Task: estimate the r2SCAN+rVV10 result for AsBiCa2 (P4/mmm).
Answer: calculated fundamental gap including spin–orbit effects 0.00 eV

Q: What does HSE06 hybrid DFT give for Mg2NSb (P63/mmc)?
A: The calculated fundamental gap including spin–orbit effects is 0.00 eV.

Q: What does r2SCAN+rVV10 give for IrLa4Te3 (P2/c)?
A: The calculated fundamental gap including spin–orbit effects is 0.00 eV.

Task: estimate the r2SCAN meta-GGA result for Mn2Pd3Pt4 (C2/m).
Answer: calculated fundamental gap including spin–orbit effects 0.00 eV

Q: What does r2SCAN meta-GGA give for O12SSi3Yb5 (P63/m)?
A: The calculated fundamental gap including spin–orbit effects is 0.00 eV.

Task: estimate the r2SCAN meta-GGA result for Ge3Hf3V2 (P63/mcm).
Answer: calculated fundamental gap including spin–orbit effects 0.00 eV

Q: What does r2SCAN meta-GGA give for Ba2CaPtSr (P4/mmm)?
A: The calculated fundamental gap including spin–orbit effects is 0.00 eV.

Task: estimate the r2SCAN meta-GGA result for CaY2CBi (P4/mmm).
Answer: calculated fundamental gap including spin–orbit effects 0.00 eV

Task: estimate the r2SCAN meta-GGA result for Ba3O9Os2Zr (P63/mmc).
Answer: calculated fundamental gap including spin–orbit effects 0.00 eV

Task: estimate the r2SCAN meta-GGA result for Ir5Y4Zr (P4/mmm).
Answer: calculated fundamental gap including spin–orbit effects 0.00 eV

Task: estimate the HSE06 hybrid DFT result for AsBaIn (Pnma).
Answer: calculated fundamental gap including spin–orbit effects 0.00 eV

Q: What does r2SCAN meta-GGA give for V4WZr (F-43m)?
A: The calculated fundamental gap including spin–orbit effects is 0.00 eV.

Task: estimate the r2SCAN meta-GGA result for Ca8PdAu2 (C2/m).
Answer: calculated fundamental gap including spin–orbit effects 0.00 eV

Task: estimate the r2SCAN meta-GGA result for AuNi14Pt (Amm2).
Answer: calculated fundamental gap including spin–orbit effects 0.00 eV

Task: estimate the r2SCAN meta-GGA result for Ir4La3Sn4 (I-43m).
Answer: calculated fundamental gap including spin–orbit effects 0.00 eV

Task: estimate the r2SCAN meta-GGA result for AgAu4Pd3 (I4/mmm).
Answer: calculated fundamental gap including spin–orbit effects 0.00 eV

Task: estimate the HSE06 hybrid DFT result for PdTe2 (palladium ditelluride) (Pnma).
Answer: calculated fundamental gap including spin–orbit effects 0.00 eV
Measurements on PdTe2 (C6, P-3m1) find a band gap of 0 eV (a metal, no gap).

Task: estimate the r2SCAN meta-GGA result for IrMgSiZn (P-6m2).
Answer: calculated fundamental gap including spin–orbit effects 0.00 eV

Task: estimate the r2SCAN meta-GGA result for Ir2PdSc4 (R-3m).
Answer: calculated fundamental gap including spin–orbit effects 0.00 eV

Q: What does HSE06 hybrid DFT give for BaHgSn (P63/mmc)?
A: The calculated fundamental gap including spin–orbit effects is 0.00 eV.

Task: estimate the r2SCAN+rVV10 result for Ba2BiPt4Sb3 (P-4m2).
Answer: calculated fundamental gap including spin–orbit effects 0.00 eV

Task: estimate the r2SCAN meta-GGA result for Cs2O6Pu3 (C2/m).
Answer: calculated fundamental gap including spin–orbit effects 0.00 eV

Q: What does r2SCAN meta-GGA give for CrTiW4 (C2/m)?
A: The calculated fundamental gap including spin–orbit effects is 0.00 eV.

Q: What does r2SCAN meta-GGA give for TiSb2 (titanium diantimonide) (Pnma)?
A: The calculated fundamental gap including spin–orbit effects is 0.00 eV.